First-principles data

1. reaction Rh(hfac)* + H* → Rh* + Hhfac* on Rh(111), Hhfac: hexafluoroacetylacetone (enol), hfac: hexafluoroacetylacetonate: harmonic transition-state theory on r2SCAN+rVV10//rev-vdW-DF2 (remark: the same calculation in rev-vdW-DF2 missed its lab check on barriers; the saddle is only one stage's, and another may be higher; DFT didn't follow the whole path; the slab's lower magnetic state isn't used) lg(kf/s⁻¹) at 200 °C, site-normalised, unit coverages 2.4, lg(kf/s⁻¹) at 300 °C, site-normalised, unit coverages 4.2, lg(kf/s⁻¹) at 400 °C, site-normalised, unit coverages 5.5, lg(k_rev/s⁻¹) at 300 °C, site-normalised, unit coverages 7.5
2. adsorbed Al atom on the mixed Al/Cu termination of C2/m CuAl(001), ideal cut, lowest-energy termination, cell with β = 125°: RPBE (remark: the same calculation in r2SCAN missed its lab check on pure metals' adatoms) barrier height for migration along the [01̄0] direction 0.42 eV, diffusion activation energy Q = E_f + Em along [01̄0], stoichiometric crystal at 300 °C 0.71 eV, migration energy perpendicular to [01̄0] 0.89 eV, effective diffusion barrier across [01̄0], formation energy plus migration barrier, stoichiometric crystal at 300 °C 1.18 eV
3. deposition of TiSi₂(s) from TiCl₄(g) and 4 SiH₂I₂(g), releasing 2 SiI₂(g), 4 HCl(g) and 4 HI(g): ωB97M-V with measured sublimation enthalpies and rev-vdW-DF2's formation energy of the solid (remark: this method missed its lab check) reaction enthalpy at 298 K 7.05 eV
4. the gas-phase dissociative electron attachment e⁻ + Hf(NH2)4 → Hf(NH2)3⁻ + NH2: ωB97M-V//ωB97X-D3(BJ) (remark: not checked against measurements) thermodynamic threshold (T = 0 K) 4.42 eV
5. dissociative ionization of gas-phase Ga(O)H by electron impact to give GaH⁺ + O + 2e⁻: ωB97M-V//ωB97X-D3(BJ) (remark: not checked against measurements) thermodynamic threshold (T = 0 K) 12.61 eV
6. an O vacancy with added 2 H near the interface of nitrided SiO2 on the polar faces of 4H-SiC, 0.9 Å into the amorphous SiO2 from interface 1, the Si face, (0001), of 4H-SiC against nitrided SiO2: hybrid DFT (HSE06) (remark: one site in one model; not checked against measurements) binding energy (positive if bound) relative to 2 separate atoms of interstitial H 3.5 Å into the amorphous SiO2 (Fermi level at the VBM of 4H-SiC) -2.46 eV, binding energy (positive if bound) relative to 2 separate atoms of interstitial H 3.5 Å into the amorphous SiO2 (Fermi level at mid-gap of 4H-SiC) -0.08 eV, binding energy (positive if bound) relative to 2 separate atoms of interstitial H 3.5 Å into the amorphous SiO2 (Fermi level at the CBM of 4H-SiC) 2.03 eV
7. lone chlorine adatom on monolayer WSe₂: DFT-PBEsol (remark: the same calculation in r2SCAN+rVV10 missed its lab check on barriers) Ea for hopping along the fast-diffusion direction 0.050 eV
8. amorphous SiO2 with 4.1 OH per nm², reaction O-H* + Ru(EtCp)2 → O-Ru(EtCp)* + EtCpH (Ru(EtCp)2 = bis(ethylcyclopentadienyl)ruthenium) at a full inhibitor layer of CF3COOH (bound by CF3COOH + OH* → C2O2F3* + H2O; 3.4 per nm²), 1.45 nm² cell: rev-vdW-DF2//r2SCAN+rVV10 (remark: not checked against measurements; a higher saddle may lie on the way; from a constrained structure, not a true saddle; one patch of a glass that a learned potential made; the slab has a lower form) TS energy relative to separated reactants 2.93 eV
9. β-gallium sesquioxide, Na_Ga, octahedral Ga site, charge -2, no free-carrier scattering, averaged over directions: r2SCAN + T-matrix and Boltzmann transport (remark: this method missed its lab check on dopants that give free carriers; the defect's scattering is probably a little low) defect concentration nd that lowers κL by 10% at room temperature 7.9e+19 cm^-3
10. homogeneous gas-phase silylation step SiH₃I + SiH₄ → Si₂H₆ + HI: PBE0-D3(BJ)//ωB97X-D3(BJ) (remark: not checked against measurements) reaction enthalpy ΔHr (298 K) 70.1 kJ/mol
11. InGaZnO₄ (indium gallium zinc oxide) (P2/m, #10), Hf_In–Oᵢ pair, Ga and Zn ordered in rows, charge +2, spin 1/2, on the In site with 6 O at a mean 2.19 Å, about Cs symmetry, nucleus: O with 1 Zn at 2.03 Å, 1 Hf at 2.17 Å and 2 In at 2.17 to 2.19 Å, 2.67 Å from the atom with the most spin, mean of 2 alike: r2SCAN on HSE06 geometries (remark: the sign means little, as η is near 1) ¹⁷O quadrupolar coupling constant CQ 0.51 MHz
12. Cu(cyclo[CH₂CH₂CHCHCH₂CHCHCH]) on the Cu(111) surface: rev-vdW-DF2 adsorbate net charge from Bader charge analysis 0.16 e, ΔΦ upon adsorption (1 adsorbate per 0.9 nm²) -1.07 eV, highest unscaled harmonic adsorbate frequency ω_max 3080 cm^-1
13. the gas-phase dissociation MoHF3 → MoF3 + H: B2GP-PLYP-D3(BJ)//ωB97X-D3(BJ) (remark: not checked against measurements) ΔE_diss(0 K) 2.38 eV
14. hydroxylated α-Al₂O₃(0001) (15.3 bridging OH per nm²) with adsorbed HfI₄, coverage 0.73 per nm², intact: r2SCAN+rVV10 in VASP (remark: not checked against measurements) adsorption energy (negative if bound) -2.78 eV
15. bare Co(0001), surface Co atom (bonded to 9 Co, and to Cl of the adsorbate; level with the adsorbate-free surface's top heavy atom; one of 6 alike) beside reacted Si(nPr)Cl3 (split into C3H7ClSi (on Co) and 2 × Cl (on Co)), coverage 1.19 per nm²: r2SCAN ΔSCF on r2SCAN+rVV10 geometries (remark: its lab check passed, but had no case like this; other products may be lower; about the mean of a spin-split line) Co 2p3/2 CLS relative to the substrate component -0.14 eV, initial-state Co 2p3/2 chemical shift referenced to the substrate signal -0.15 eV, core-hole screening contribution to the Co 2p3/2 BE shift relative to the substrate signal 0.01 eV
16. gaseous CHCl3⁻, doublet, in loosely held pieces, anion of: trichloromethane: ωB97X-D3(BJ) lowest Hirshfeld spin population on a single Cl atom 0.00, highest chlorine atomic spin population (Hirshfeld) 0.15